DFT results

AuRu2Y3 (P4/mmm) was studied in r2SCAN, where its free-carrier plasma frequency equals 4.73 eV, its rms electron group velocity at EF equals 6.07 ×10⁵ m/s, its λ × ρ0 equals 14.0 ×10⁻¹⁶ Ω m², its ωp,min equals 3.86 eV, its highest plasma frequency ωp in any direction equals 6.11 eV and its electrical resistivity times electron mean free path (ρ·λ) for transport along the best axis equals 8.45 ×10⁻¹⁶ Ω m².